WCaSe2O2 [I41, tetragonal] was studied in DFT (PBEsol), where its volume equals 19.5 Å³ per atom.